Calculated properties

When a surface Ti atom (bonded to 5 N, and to C of the adsorbate; level with the adsorbate-free surface's top heavy atom) beside intact adsorbed acetone on bare TiN(100) (coverage 0.86 per nm²) is calculated with PBEsol ΔSCF on r2SCAN+rVV10 geometries (remark: its lab check passed, but had no case like this), the XPS chemical shift of Ti 2p3/2 from the substrate component is 0.11 eV.

When a surface Ti atom (bonded to H and 8 Si, and to Si of the adsorbate; level with the adsorbate-free surface's top heavy atom) beside reacted SiH2Cl2 (split into SiH2 (on Si and Ti) and 2 × Cl (on Ti)) on bare C54-TiSi2(001) (coverage 0.64 per nm²) is calculated with RPBE ΔSCF on r2SCAN+rVV10 geometries (remark: its lab check passed, but had no case like this; the thin slab distorts; the surface is metastable, as it has a lower form; other products may be lower), the XPS chemical shift of Ti 2p3/2 from the substrate component is 0.43 eV.

When a Ti atom (in C6H15O3Ti; bonded to 3 O, and to 2 O of the surface) of the adsorbed product of the step O-Ti(OiPr)3* + H2O → O-Ti(OH)(OiPr)2* + iPrOH (earlier: Ti(OiPr)4 binds at O-H and loses OiPr as iPrOH) on hydroxylated anatase TiO₂(001) surface (4.7 terminal OH/nm²) (coverage 0.78 per nm²) is calculated with PBEsol ΔSCF on r2SCAN+rVV10 geometries (remark: not checked against measurements; the real surface's full reconstruction is left out; the product may have lower forms; less sure for a transition metal in a compound), the core-level Ti 2p3/2 binding-energy shift (relative to Ti bonded to 4 O in gaseous Ti(OiPr)4) is 0.66 eV.